First-principles data

According to r2SCAN+rVV10 with PBEsol's Born charges and ε∞, TiO2:P (rutile, 4 P_Ti and 1 V_Ti in 16 formula units) (lowest-energy configuration found, relaxed to zero stress, space group P1, ideal rutile axes with a ≤ b, single domain at 0 K and constant strain) (remark: this method missed its lab check; the rutile cell can't hold a distortion that may lower it; the cell is polar, so this may be a frozen ferroelectric's response; undoped rutile TiO2 comes out much too soft) has a ⟨ε_s⟩ of 35.0, a static relative permittivity along the a axis of 32.0, an ε_b(0) of 35.0 and a static dielectric tensor component ε_cc of 37.9.

According to rev-vdW-DF2, an ordered monolayer of the phosphonic acid C18H39O3P (R-PO(OH)2 → RPO3H* + H*, R = octadecyl, H* on a surface anion) on bare tetragonal SrTiO3(001), TiO2-ended (molecular coverage 4.95 nm⁻², 3 per periodic cell) (remark: this kind of calculation missed its lab check; such changes were mostly too negative) has a surface-dipole contribution to the work function change on coating (vacuum-level step, no band bending) of -0.85 eV.

According to HSE06 on r2SCAN geometries, indium interstitial in amorphous In2O3 (in charge state +3, mean value across supercells) (remark: not checked against measurements; a learned potential made the glass; may be too low, as a lower state was found) has a barrier to diffuse 10 Å from its lowest-energy site of 2.11 eV.

At the r2SCAN molecular dynamics level, one impact of a neutral 50 eV Ar atom on pristine Ge(100) in the p(2×2) asymmetric-dimer structure (incidence: normal, aim offset: 0.1 Å from the highest Ge, impact parameters: 0.10 Å (Ge, top) and 1.87 Å (Ge, 1.6 Å below top), slab: 0 K) (remark: not checked against measurements; the slab is thin for this impact; one trajectory, not a mean) shows an exit angle of the Ge ejected from the back (from the normal, the lower of its 2 distinct values) of 17 degrees and an exit angle of the Ge ejected from the back (from the normal, the higher of its 2 distinct values) of 67 degrees.

According to DLPNO-CCSD(T)/CBS//B3LYP-D4 plus ωB97M-V/SMD solvation, the neutral hydrolysis of the B–O bond of the borosilicate glass model cluster B(OH)2–OSi(OH)3 in water (neat H₂O, associative path, 2 added explicit H₂O) (remark: this method missed its lab check) has a free energy of the product complex with respect to the isolated reactants at 25 °C of 12.2 kJ/mol.

At the rev-vdW-DF2 level, Si2H6 on Co/Si-terminated CoSi(100) with 8.5 preadsorbed Cl atoms/nm² (simulation cell of 1.17 nm² in the surface plane) (remark: the surface itself rearranges; it may split as it lands) shows a total net Bader charge summed over the adsorbate atoms of 0.01 e, a Δφ on adsorption of 0.00 eV and a wavenumber of the stiffest harmonic adsorbate mode of 2177 cm^-1.

According to RPBE//rev-vdW-DF2, CH3CH2I* dissociation to CH2CH2I* + H* on F/Mo(110) with 10.7 F atoms/nm² (simulation cell of 1.12 nm² in the surface plane) (remark: not checked against measurements; the layer rearranges into a higher form than its reference, and a lower one may exist; an adsorbed state may be short-lived; the layer has a lower arrangement that the search missed) has a reaction energy relative to isolated adsorbed species, without coadsorbate interactions of 0.25 eV.

At the PBEsol on rescaled r2SCAN geometries level, diffusion of interstitial P in Ta (Im-3m) (remark: not checked against measurements) shows a classical energy barrier to three-dimensional migration (no ZPE) of 0.93 eV and a 3D diffusion barrier with r2SCAN zero-point correction of 0.90 eV.

According to r2SCAN molecular dynamics, the recoil ejection of SiF(OH) from the surface of OH-bearing amorphous SiO2 in reconstructed form, with HF added at 0.7 per nm² (whole SiF(OH) group kicked along the outward surface normal, 2 Si–O bonds to the surface, group's Si atom 2.58 Å below the topmost atom, 1.45 nm² cell, 0 K) (remark: not checked against measurements; a learned potential made the glass) has an estimated outward translational kinetic energy of emitted SiFO(OH) far from the surface, given a recoil of 15.68 eV of 0.44 eV.

At the HISS level, a Si vacancy near the interface of Hf0.5Zr0.5O2/SiO2 on Si(001) (1.7 Å into the Si from interface 1, the upper (001) face of Si against SiO2, at a site bonded to 4 Si) (remark: one site in one model; one charge is only metastable; a nearby site is lower; a lower state of another sort isn't counted; includes a wider rearrangement of the stack; not converged with the cell's size; the same calculation in HSE06 missed its lab check) shows a thermodynamic transition level ε(0/-2) relative to the Si valence band maximum of 1.53 eV and a thermodynamic transition level ε(-1/-2) relative to the Si valence band maximum of 1.53 eV.

At the PBEsol ΔSCF on r2SCAN+rVV10 geometries level, a surface Hf atom (bonded to 4 O, 2 F and H; 1.1 Å below the adsorbate-free surface's top heavy atom) beside intact adsorbed SiH4 on fluorinated m-HfO2(001) with 7.6 bridging F/nm² (adsorbed at an areal density of 0.95/nm²) (remark: its lab check passed, but had no case like this; one of several forms of this termination; the surface is metastable, as it has a lower form; less sure for a transition metal in a compound) shows a Hf 4f7/2 binding energy shift relative to the substrate peak of 0.13 eV.

At the r²SCAN level, iridium interstitial in amorphous Y2Si2O7 (in charge state +1, mean value across supercells) (remark: not checked against measurements; a learned potential made the glass; a lower path may be missing) shows a barrier to diffuse 10 Å from its lowest-energy site of 3.12 eV.

According to HSE, C on O's site next to interstitial H in HfZrO4 (Pc) (on the O site with 2 Hf + 1 Zr neighbours at a mean 2.11 Å, net spin 1 μB at charge +2 and 0 μB at charge +1, in a metastable form at charge +1) (remark: it has rearranged away from the named sites; one charge is never the lowest (negative U)) has a charge-state transition level (+2/+1) referenced to the VBM of 2.37 eV and a charge-state transition level (+2/+1) under the CBM of 3.24 eV.

At the RPBE on rescaled r2SCAN geometries level, a substrate-free layer, 1.24 nm thick, parallel to the (111) plane of TiSi2 (Fddd) (a<b<c axis convention, 20 atomic layers, both sides ending in Si with the cut 0.28 Å above the next Si layer, ordered layer of adsorbed Cl (4.4 atoms/nm²) on the top surface) shows a density of states at the Fermi energy per conductor atom of 0.536 states/(eV atom).

According to HSE06 ΔSCF, an N atom (bonded to 3 Si at 1.75 to 1.90 Å; 3.2 Å from the defect's centre; 3.1 Å into the amorphous Si3N4 from the interface) at an O vacancy (charge 0; 0.3 Å into the amorphous Si3N4 from the interface) in a stack of SiO2-on-Si3N4 structure (remark: atoms' shifts narrowly missed their lab check; one small model of the interface) has a ΔE_B(N 1s) referenced to the average line position inside the a-Si3N4 layer without the defect of 0.42 eV.

At the r2SCAN ΔSCF on r2SCAN+rVV10 geometries level, a C atom (bonded to H and 2 O) of intact adsorbed HCOOH on chlorinated rutile TiO2(110), with 2.6 terminal Cl and 2.6 bridging Cl per nm² (adsorbed at an areal density of 0.87/nm²) (remark: its lab check passed, but had no case like this; less sure, as electrons probably drifted into a level that the hole pulls down) shows an E_B(C 1s) (adsorbate-free surface E_vac = 0, calibrated to one experimental line) of 295.49 eV.